First-principles data

CuPtRhTi in Pmmm, No. 47; DFT (LDA); atomic volume 13 Å³ per atom
IrFe₃ in P6₃/mmc, No. 194; DFT-PBEsol; formation energy -0.1 eV/atom